Calculated properties

When B32 LiZn is calculated with r2SCAN (remark: not checked against measurements), the Sharvin conductance per unit area through the (001) plane is 0.894 ×10¹⁵ S/m², the Sharvin conductance per unit area through the (110) plane is 0.868 ×10¹⁵ S/m², the Sharvin conductance per unit area through the (111) plane is 0.895 ×10¹⁵ S/m² and the average Sharvin conductance per unit area over all plane orientations is 0.885 ×10¹⁵ S/m².
We ran r2SCAN+rVV10 on r2SCAN geometries on an extra magnesium atom in sp² amorphous BN (mean over cells' lowest sites) (remark: not checked against measurements; the glass is a bond-switching model; a charge between them is left out, as it didn't stay on the guest) and found that its E(2+/0) - E_VBM is 0.49 eV.
When the band of the antisymmetric C-H stretch of CH3 bonded to three Ru (one mode per cell) at the reacting site before the step Me* + H* → CH4 (earlier: CH4 dissociates at a bond to H) on bare Ru(0001) (1.0 nm² cell) is calculated with rev-vdW-DF2 (remark: not checked against measurements), the per-cell infrared absorption intensity for light polarized normal to the surface is 0.7 km/mol.
We ran r2SCAN on r2SCAN+rVV10 geometries on reacted In(NMe2)3 (turned into C6H20InN3 (with H2 from the slab, on O)) on low-cristobalite SiO2 (101) facet terminated by single silanols at 4.9/nm² (coverage 0.61 per nm²) (remark: other products may be lower) and found that its vacuum-level shift upon adsorption (vs. the adsorbate-free surface) is -1.56 eV.